Simulation summary

At the r2SCAN level, Zn substituting for Al in Fe7Al (I4/mmm) (1 in 4) shows a density of states within about 0.4 eV of the Fermi energy of 0.571 states/eV per atom, a spin polarisation in the vicinity of the Fermi level of -46.40 %, a total magnetization of the cell of 70.67 Bohr magnetons and a max. atomic spin moment m$_{s}$ of 2.729 Bohr magnetons.

At the r2SCAN level, an iron-for-platinum substitution (site 1 of 3) in Pt$_{5}$Ag$_{3}$ (Cm, no. 8) (1 in 20) shows a density of states within about 0.4 eV of the Fermi energy of 0.680 states/eV per atom, a spin polarisation in the vicinity of the Fermi level of -4.74 %, a total magnetization of the cell of 4.172 Bohr magnetons and a max. atomic spin moment m$_{s}$ of 3.541 Bohr magnetons.